Calculations on CaAuIn [No. 62] with DFT-r2SCAN yield a vibrational Helmholtz energy A_vib at 50 K of 19 meV per atom, a vibrational Helmholtz energy A_vib at 100 K of 12 meV per atom, a vibrational Helmholtz energy A_vib at 200 K of -16 meV per atom, a vibrational Helmholtz energy A_vib at 298 K of -56 meV per atom, a vibrational Helmholtz energy A_vib at 600 K of -222 meV per atom and a vibrational Helmholtz energy A_vib at 1000 K of -503 meV per atom.

Calculations on YOS [No. 64] with DFT-r2SCAN yield a vibrational Helmholtz energy A_vib at 50 K of 52 meV per atom, a vibrational Helmholtz energy A_vib at 100 K of 50 meV per atom, a vibrational Helmholtz energy A_vib at 200 K of 38 meV per atom, a vibrational Helmholtz energy A_vib at 298 K of 18 meV per atom, a vibrational Helmholtz energy A_vib at 600 K of -82 meV per atom and a vibrational Helmholtz energy A_vib at 1000 K of -273 meV per atom.

With r²SCAN+rVV10, we obtain for HgCdSe2 [R3m] a vibrational Helmholtz energy A_vib at 50 K of 18 meV per atom, a vibrational Helmholtz energy A_vib at 100 K of 9 meV per atom, a vibrational Helmholtz energy A_vib at 200 K of -24 meV per atom, a vibrational Helmholtz energy A_vib at 298 K of -67 meV per atom, a vibrational Helmholtz energy A_vib at 600 K of -246 meV per atom and a vibrational Helmholtz energy A_vib at 1000 K of -542 meV per atom.

With r²SCAN+rVV10, we obtain for β-CsBiS2 [No. 14] a vibrational Helmholtz energy A_vib at 50 K of 21 meV per atom, a vibrational Helmholtz energy A_vib at 100 K of 13 meV per atom, a vibrational Helmholtz energy A_vib at 200 K of -17 meV per atom, a vibrational Helmholtz energy A_vib at 298 K of -58 meV per atom, a vibrational Helmholtz energy A_vib at 600 K of -228 meV per atom and a vibrational Helmholtz energy A_vib at 1000 K of -513 meV per atom.

Calculations on Sr2MnHfS5 [No. 36] with DFT-r2SCAN yield a vibrational Helmholtz energy A_vib at 50 K of 33 meV per atom, a vibrational Helmholtz energy A_vib at 100 K of 29 meV per atom, a vibrational Helmholtz energy A_vib at 200 K of 11 meV per atom, a vibrational Helmholtz energy A_vib at 298 K of -18 meV per atom, a vibrational Helmholtz energy A_vib at 600 K of -150 meV per atom and a vibrational Helmholtz energy A_vib at 1000 K of -384 meV per atom.

With r²SCAN+U, we obtain for o-terbium manganite a vibrational Helmholtz energy A_vib at 50 K of 62 meV per atom, a vibrational Helmholtz energy A_vib at 100 K of 61 meV per atom, a vibrational Helmholtz energy A_vib at 200 K of 51 meV per atom, a vibrational Helmholtz energy A_vib at 298 K of 35 meV per atom, a vibrational Helmholtz energy A_vib at 600 K of -54 meV per atom and a vibrational Helmholtz energy A_vib at 1000 K of -227 meV per atom.

With DFT-r2SCAN, we obtain for ZnPtTeO6 [No. 163] a vibrational Helmholtz energy A_vib at 50 K of 73 meV per atom, a vibrational Helmholtz energy A_vib at 100 K of 72 meV per atom, a vibrational Helmholtz energy A_vib at 200 K of 63 meV per atom, a vibrational Helmholtz energy A_vib at 298 K of 49 meV per atom, a vibrational Helmholtz energy A_vib at 600 K of -32 meV per atom and a vibrational Helmholtz energy A_vib at 1000 K of -192 meV per atom.

Calculations on PdVF6 [No. 2] with r²SCAN+U yield a vibrational Helmholtz energy A_vib at 50 K of 54 meV per atom, a vibrational Helmholtz energy A_vib at 100 K of 51 meV per atom, a vibrational Helmholtz energy A_vib at 200 K of 39 meV per atom, a vibrational Helmholtz energy A_vib at 298 K of 19 meV per atom, a vibrational Helmholtz energy A_vib at 600 K of -83 meV per atom and a vibrational Helmholtz energy A_vib at 1000 K of -275 meV per atom.